When brownmillerite dicalcium aluminate is calculated with PBEsol, the ΔHf is -3.12 eV per atom. In experiments on Ca2Al2O5 (phase not stated), the formation enthalpy is -704 kcal/mol (298 K).
When TiCoSi [Pnma] is calculated with r2SCAN+rVV10 (remark: doubtful: it includes the strain energy of another functional's geometry), the ΔHf is -0.79 eV per atom.
We ran r2SCAN on Nb3CN2 [P21] and found that its ΔHf is -1.09 eV per atom.
We ran PET-OMat-S (machine-learned potential) on Ti3Mo2Pt [P4/mmm] and found that its ΔHf is -0.41 eV per atom.
When TlSbF6 (thallium hexafluoroantimonate) [C2/m] is calculated with HSE06 (remark: doubtful: it includes the strain energy of another functional's geometry), the ΔHf is -2.36 eV per atom.
We ran r2SCAN on FeCr2S4 (iron chromium sulfide) [C2/m] and found that its ΔHf is -0.55 eV per atom. In experiments on FeCr2S4 (daubreelite, Fd-3m), the formation enthalpy is -566.8 kJ/mol (298.15 K).
We ran MS0 on Pd3Au4 [Immm] (remark: doubtful: it includes the strain energy of another functional's geometry) and found that its ΔHf is -0.08 eV per atom.
When Hf8Al3GaN4 [R-3m] is calculated with PET-OMat-S (machine-learned potential), the ΔHf is -1.07 eV per atom.
We ran LDA on ordered NbSe1.75S0.25 [P3m1] (remark: doubtful: it includes the strain energy of another functional's geometry) and found that its ΔHf is -0.87 eV per atom.
When Mg2Pd3Zn [P4/mmm] is calculated with PET-OMat-S (machine-learned potential), the ΔHf is -0.67 eV per atom.
When FeTaNbS6 [P1] is calculated with vdW-DF-cx, the ΔHf is -1.11 eV per atom.
When Zr5Ti2N7 [I4/mmm] is calculated with LDA (remark: doubtful: it includes the strain energy of another functional's geometry), the ΔHf is -2.12 eV per atom.
We ran r2SCAN+D3(BJ) on SiBiTe3 [P-31m] and found that its ΔHf is -0.22 eV per atom.
When Ta3TiCo12 [Immm] is calculated with PBEsol, the ΔHf is -0.19 eV per atom.
We ran PBEsol on Ti2Nb3N5 [I4/mmm] and found that its ΔHf is -1.48 eV per atom.
We ran optPBE-vdW on AgCuIn2Se2Te2 [C2] (remark: doubtful: it includes the strain energy of another functional's geometry) and found that its ΔHf is -0.31 eV per atom.